Simulation summary

At the DFT-LDA level, an arsenic-for-tellurium substitution (AsTe) (site 6 of 7) in ordered WSe0.25Te1.75 (space group Cm) (1 in 14) (remark: doubtful) shows a theoretical largest energy gap near the Fermi level of 0.531 eV.
At the HSE06@PBE level, S substituting for Se in La2O2Se (space group P-3m1) (1 in 6) shows a theoretical largest energy gap near the Fermi level of 3.559 eV and a theoretical occupied-unoccupied gap of 3.559 eV.
Experiment gives ZrO2 (phase not stated) an electron affinity of 2.5 eV. At the HSE06@PBE level, a (100)-oriented surface of t-zirconia (10.8 Å film) shows an electron affinity of 1.6 eV.
At the r2SCAN meta-GGA level, the (010) surface of Ge2BiSbTe5 (space group Cm) (12.1 Å film) shows an electron affinity of 4.0 eV.
At the optB88-vdW level, a sheet of WMoTe4 (space group C2/m) (1 layer) shows an ionization potential (IP) of 4.9 eV.
At the GGA-PBE level, ScNbB2 (space group Pmn21) shows a unit cell dimension a of 3.163 angstrom, a unit-cell parameter b of 6.477 angstrom, a lattice parameter c of 4.775 angstrom, a ρ of 5.414 g cm⁻³, an avg. NN distance rNN of 2.146 angstrom and a separation of the closest pair of atoms of 1.850 angstrom.
As measured, PbBr2 (Pnma) has a density of 6.68 g/cm³. At the GGA-PBEsol level, lead bromide (PbBr2) (space group P42/mnm) shows a unit cell dimension a of 7.048 angstrom, a lattice parameter c of 4.510 angstrom, a ρ of 5.441 g cm⁻³, an avg. NN distance rNN of 2.998 angstrom and a separation of the closest pair of atoms of 2.998 angstrom.
At the DFT-LDA level, Zn2Sc (space group I41/amd) (remark: doubtful: it includes the strain energy of another functional's geometry) shows a formation energy per atom of -0.2 eV atom⁻¹.
At the PET-OMat-S (machine-learned potential) level, Ag3Ti (space group Pm-3m) shows a formation energy per atom of 0.2 eV atom⁻¹.
According to PBE+D3(BJ), VWS2Se2 (space group P3m1) has a D(E) averaged from about 0.4 eV below to about 0.4 eV above EF of 0.300 states/eV per atom, a spin polarization ratio near the Fermi energy of -19.82 % and a largest local magnetic moment (spin contribution) of 0.653 Bohr magnetons.
At the vdW-DF2 level, MoTaN (space group P4/nmm) shows a theoretical electronic band gap of 0.0 eV.
According to SevenNet-0 (machine-learned potential), a (010)-oriented surface of SnBaS2 (space group P21/c) (6.2 Å film) has a surface energy per unit area of 0.1 J m⁻².
Experiment gives MgO (Fm-3m) an ionisation energy of 6.7 eV (MIES). According to DFT-LDA, the (110) surface of MgO (space group F-43m) (11.2 Å film) has an ionization potential (IP) of 5.8 eV.
At the GGA-PBEsol level, HfGeTi2O8 (space group I-4m2) (remark: doubtful) shows a conduction-band effective mass of 0.87 m₀.
According to MACE-MPA-0 (machine-learned potential), TiSi2O6 (space group C2) has a formation energy per atom of -3.0 eV atom⁻¹.
According to GGA-PBE, a (001)-oriented surface of cubic titanium carbide (12.9 Å film) has a D(E) averaged from about 0.2 eV below to about 0.2 eV above EF of 0.141 states/eV per atom.
According to LAK, a sheet of GeBiSbTe4 (space group R3m) (1 layer) (remark: doubtful) has an electron affinity of 4.5 eV.
According to rev-vdW-DF2, a neutral platinum-on-tellurium antisite defect (PtTe) in PtSeTe (space group P3m1) (27-atom cell, from the pure elements) has a formation enthalpy of 0.9 eV.
According to SevenNet-0+D3(BJ) (machine-learned potential), ordered In0.5Ga0.5Te (space group P63mc) has a mean atomic volume of 33 Å³/atom.
At the r2SCAN meta-GGA level, a nickel-for-cobalt substitution (NiCo) in Co2CaAs2 (space group I4/mmm) (1 in 10) shows a D(E) averaged from about 0.4 eV below to about 0.4 eV above EF of 0.461 states/eV per atom, a spin polarization ratio near the Fermi energy of 3.21 %, a total magnetization of the cell of 8.503 Bohr magnetons and a largest local magnetic moment (spin contribution) of 1.011 Bohr magnetons.
At the GGA-PBE level, Al substituting for Ge in GeSi2O6 (space group C2) (1 in 4) shows a unit cell dimension a of 8.900 angstrom, a unit-cell parameter b of 5.020 angstrom, a lattice parameter c of 5.589 angstrom, a ⟨dNN⟩ (dopant site, 4-fold coordination) of 1.752 angstrom and a change in cell volume per atom of 1.751 %.
According to GGA-PBE, a (110)-oriented surface of tetragonal silver gallium sulfide (8.2 Å film) has an avg. NN distance rNN of 2.318 angstrom, a film thickness (nucleus to nucleus) of 7.157 angstrom and a separation of the closest pair of atoms of 2.185 angstrom.
At the r2SCAN meta-GGA level, a (110)-oriented surface of CuAl (space group P4/mmm) (6.0 Å film) (remark: doubtful: it includes the strain energy of another functional's geometry) shows a surface energy per unit area of 1.3 J m⁻².
According to HSE06@PBE, yttrium oxyiodide (YOI) (space group P4/nmm) has a theoretical lowest direct bandgap of 4.722 eV.
At the SevenNet-0 (machine-learned potential) level, a neutral oxygen vacancy defect (VO) (4-fold site) in ordered In0.5Al1.5O3 (space group R3) (40-atom cell, from the pure elements) shows a formation enthalpy of 4.9 eV.
At the HSE03 level, NaMgSb (space group Cmc21) shows a theoretical electronic band gap of 1.2 eV.
According to GGA-PBE, In3As2Sb (space group Cm) has a bulk modulus B of 43 GPa.
According to PET-OMat-S (machine-learned potential), In3Ag2 (space group P-3m1) has a bulk modulus B of 52 GPa.
According to r2SCAN+SOC, a (111)-oriented surface of WTl2Cl6 (space group Fm-3m) (17.4 Å film) has a D(E) averaged from about 0.2 eV below to about 0.2 eV above EF of 1.075 states/eV per atom.
At the PW91 level, Nb3TiO8 (space group Cmmm) shows a D(E) averaged from about 0.4 eV below to about 0.4 eV above EF of 0.513 states/eV per atom.
According to PET-OMAD-S (machine-learned potential), a (11-20)-oriented surface of Sn2SbBr (space group P-6m2) (6.4 Å film) has a surface energy per unit area of 0.4 J m⁻².
At the PBE+D3(BJ) level, a sheet of BiAgAsCl (space group R3m) (2 layers) shows an avg. NN distance rNN of 2.705 angstrom, a thickness excluding van der Waals radii of 12.08 angstrom and an average interlayer distance d of 7.427 angstrom.